[r²SCAN molecular dynamics] Si(110), with one H on each top Si atom, one impact of a neutral 25 eV Ar atom, incident along the normal, on a line that passes 1.30 Å from H 1.2 Å above the top and 1.31 Å from Si at the top, slab at 0 K, depths below the host's highest atom, negative above it (remark: one trajectory, not a mean): slab kinetic energy at 1.2 fs = 0.00 eV, slab kinetic energy at 7.1 fs = 0.00 eV, slab kinetic energy at 13.1 fs = 0.10 eV, slab kinetic energy at 19.2 fs = 0.74 eV, slab kinetic energy at 25.9 fs = 0.85 eV, slab kinetic energy at 34.1 fs = 2.87 eV